Calculated properties

Task: estimate the transition-state theory on rev-vdW-DF2//r²SCAN+rVV10 result for the reaction O-H* + Ru(cymene)(chd) → O-Ru(chd)(cymene·H)* (Ru(cymene)(chd) = (1,3-cyclohexadiene)(p-cymene)ruthenium) at a full inhibitor layer of (dimethylamino)trimethylsilane (bound by SiMe3(NMe2) + H* → SiC3H9* + C2H7N; 2.8 per nm²), less one molecule per cell, on amorphous SiO2 with 4.1 OH per nm² (1.45 nm² cell, gas at 10 Pa) (remark: not checked against measurements; one patch of a glass that a learned potential made; the slab has a lower form; with estimated vibrations).
Answer: log10 of the rate constant of the reaction from the adsorbed state in s⁻¹ (250 °C) -9.4

Task: estimate the transition-state theory on ωB97M-V//r²SCAN+rVV10 result for the reaction [C2H3O2]* + Ru(EtCp)2 → EtCp* + [C2H3O2]Ru(EtCp)* (Ru(EtCp)2 = bis(ethylcyclopentadienyl)ruthenium) at a full inhibitor layer of acetic acid (bound by AcOH + OH* → C2H3O2* + H2O; 5.4 per nm²), less one molecule per cell, on a-Al₂O₃ slab with 7.2 surface OH per nm² (1.11 nm² slab cell, gas phase at 10 Pa) (remark: not checked against measurements; from a constrained structure, not a true saddle; one patch of a glass that a learned potential made; the reference layer relaxed to a lower form; the slab has a lower form; with estimated vibrations).
Answer: log10 of the rate constant of the reaction from the adsorbed state in s⁻¹ (250 °C) -30.9

Q: What does transition-state theory on optB88-vdW//r²SCAN+rVV10 give for the reaction N-H* + Ru(cymene)(chd) → N-Ru(cymene)(chd·H)* (Ru(cymene)(chd) = (1,3-cyclohexadiene)(p-cymene)ruthenium) at a full inhibitor layer of acetylacetone (enol) (bound by Hacac + NH2* → C5H7O2* + NH3; 3.4 per nm²) on a-Si₃N₄ slab terminated by NH₂ (4.3 nm⁻²) and NH (4.3 nm⁻²) (1.16 nm² slab cell, gas phase at 10 Pa) (remark: not checked against measurements; from a constrained structure, not a true saddle; its edge-sharing tetrahedra may be unusually reactive; one patch of a glass that a learned potential made; the slab has a lower form; with estimated vibrations)?
A: The log10 of the rate constant of the reaction from the adsorbed state in s⁻¹ (250 °C) is -43.3.

Q: What does transition-state theory on rev-vdW-DF2//r²SCAN+rVV10 give for the reaction [C4H10O3P]* + Ru(chd)(CO)3 → [C4H10O3P]Ru(chd)(CO)2* + CO (Ru(chd)(CO)3 = tricarbonyl(1,3-cyclohexadiene)ruthenium) at a full inhibitor layer of butylphosphonic acid (bound by BuPO3H2 → PC4H10O3* + ½ H2; 5.6 per nm²), less one molecule per cell, on bare TiN(100) slab (1.78 nm² slab cell, gas phase at 10 Pa) (remark: not checked against measurements; from a constrained structure, not a true saddle; with estimated vibrations)?
A: The log10 of the rate constant of the reaction from the adsorbed state in s⁻¹ (250 °C) is -32.8.

Task: estimate the transition-state theory on optB88-vdW//r²SCAN+rVV10 result for the reaction MoO2Cl2 → MoO2Cl* + Cl* at a full inhibitor layer of 3-hexyne (bound by hexyne + H* → C6H11*; 2.5 per nm²) on a-HfO₂ slab with 6.7 surface OH per nm² (1.19 nm² slab cell, gas phase at 10 Pa) (remark: not checked against measurements; from a constrained structure, not a true saddle; one patch of a glass that a learned potential made; the true top may be higher; with estimated vibrations).
Answer: log10 of the rate constant of the reaction from the adsorbed state in s⁻¹ (400 °C) 11.5

Q: What does transition-state theory on optB88-vdW//r²SCAN+rVV10 give for the reaction Hhfac → C5HF6O2* + H* (by C-H scission; Hhfac = hexafluoroacetylacetone (enol)) on bare Cu(111) (0.88 nm² cell, gas at 10 Pa) (remark: r2SCAN+rVV10 missed its lab check on sticking probabilities; with estimated vibrations)?
A: The log10 of the rate constant of the reaction from the adsorbed state in s⁻¹ (250 °C) is 2.4.

Q: What does transition-state theory on rev-vdW-DF2//r²SCAN+rVV10 give for the reaction O-[C3H9Si]* + Ru(EtCp)2 → O-Ru(EtCp)* + [C3H9Si]EtCp (Ru(EtCp)2 = bis(ethylcyclopentadienyl)ruthenium) at a full inhibitor layer of (dimethylamino)trimethylsilane (bound by SiMe3(NMe2) + H* → SiC3H9* + C2H7N; 3.0 per nm²), less one molecule per cell, on hydroxylated monoclinic ZrO₂(1̄11) with 4.5 bridging OH nm⁻² (1.33 nm² slab cell, gas phase at 10 Pa) (remark: not checked against measurements; from a constrained structure, not a true saddle; with estimated vibrations)?
A: The log10 of the rate constant of the reaction from the adsorbed state in s⁻¹ (250 °C) is -33.9.

Q: What does transition-state theory on rev-vdW-DF2//r²SCAN+rVV10 give for the reaction Si-H* + HfCl4 → Si-Cl* + HfHCl3 at a full inhibitor layer of butylphosphonic acid (bound by BuPO3H2 + H* → PC4H10O3* + H2; 5.1 per nm²), less one molecule per cell, on Si(100) (2×1) reconstructed surface with every dimer atom capped by one H (1.18 nm² slab cell, gas phase at 10 Pa) (remark: not checked against measurements; with estimated vibrations)?
A: The log10 of the rate constant of the reaction from the adsorbed state in s⁻¹ (250 °C) is -4.8.

Task: estimate the transition-state theory on optB88-vdW//r²SCAN+rVV10 result for the reaction Ta(NtBu)(NMe2)3 → Ta(NMe2)3* + NtBu* (Ta(NtBu)(NMe2)3 = (tert-butylimido)tris(dimethylamido)tantalum) on bare ruthenium(0001) (1.01 nm² slab cell, gas phase at 10 Pa) (remark: r2SCAN+rVV10 missed its lab check on sticking probabilities; crowded by its periodic images; with estimated vibrations).
Answer: log10 of the rate constant of the reaction from the adsorbed state in s⁻¹ (250 °C) 5.8

Task: estimate the transition-state theory on rev-vdW-DF2//r²SCAN+rVV10 result for the reaction [C6H15O3Si]* + MoO2Cl2 → Cl* + [C6H15O3Si]MoO2Cl* at a full inhibitor layer of trimethoxy(propyl)silane (bound by Si(nPr)(OMe)3 → SiC6H15O3* + ½ H2; 1.8 per nm²) on bare platinum(111) (1.67 nm² slab cell, gas phase at 10 Pa) (remark: not checked against measurements; from a constrained structure, not a true saddle; the top may be a constrained point on the way into the layer; with estimated vibrations).
Answer: log10 of the rate constant of the reaction from the adsorbed state in s⁻¹ (400 °C) 10.2

Q: What does transition-state theory on rev-vdW-DF2//r²SCAN+rVV10 give for the reaction PhSH → S* + C6H5* + H* (in which further bonds part too; PhSH = benzenethiol) on bare tungsten(110) (1.13 nm² slab cell, gas phase at 10 Pa) (remark: this method missed its lab check on sticking probabilities; a lower path may exist; with estimated vibrations)?
A: The log10 of the rate constant of the reaction from the adsorbed state in s⁻¹ (250 °C) is 9.0.

Task: estimate the transition-state theory on optB88-vdW//r²SCAN+rVV10 result for the reaction MoCl5 → MoCl4* + Cl* on Cu₂O(100) with 5.6 bridging OH per 100 Å² (model for the native oxide on copper) (1.43 nm² slab cell, gas phase at 10 Pa) (remark: r2SCAN+rVV10 missed its lab check on sticking probabilities; a lower path may exist; a spin crossing wasn't calculated; an electron probably moves on adsorption; includes a rearrangement of the surface; with estimated vibrations).
Answer: log10 of the rate constant of the reaction from the adsorbed state in s⁻¹ (250 °C) 8.8

Task: estimate the transition-state theory on rev-vdW-DF2//r²SCAN+rVV10 result for the reaction [C4H7O]* + Ru(EtCp)2 → EtCp* + [C4H7O]Ru(EtCp)* (Ru(EtCp)2 = bis(ethylcyclopentadienyl)ruthenium) at a full inhibitor layer of butanal (bound by butanal → C4H7O* + ½ H2; 5.9 per nm²), less one molecule per cell, on bare molybdenum(110) (1.54 nm² slab cell, gas phase at 10 Pa) (remark: not checked against measurements; from a constrained structure, not a true saddle; with estimated vibrations).
Answer: log10 of the rate constant of the reaction from the adsorbed state in s⁻¹ (250 °C) -46.1

Q: What does transition-state theory on rev-vdW-DF2//r²SCAN+rVV10 give for the reaction aniline → NHPh* + H* (by N-H scission) on bare RuO₂(110) slab (1.18 nm² slab cell, gas phase at 10 Pa) (remark: this method missed its lab check on sticking probabilities; its electronic state is in doubt; r2SCAN+rVV10's magnetism here may be an artefact)?
A: The log10 of the rate constant of the reaction from the adsorbed state in s⁻¹ (250 °C) is 11.0.

Q: What does transition-state theory on optB88-vdW//r²SCAN+rVV10 give for the reaction MoCl5 → MoCl4* + Cl* at a full inhibitor layer of butylphosphonic acid (bound by BuPO3H2 + OH* → PC4H10O3* + H2O; 3.4 per nm²), less one molecule per cell, on a-TiO₂ slab with 4.1 surface OH per nm² (1.46 nm² slab cell, gas phase at 10 Pa) (remark: not checked against measurements; from a constrained structure, not a true saddle; one patch of a glass that a learned potential made; the reference layer relaxed to a lower form; with estimated vibrations)?
A: The log10 of the rate constant of the reaction from the adsorbed state in s⁻¹ (400 °C) is 2.9.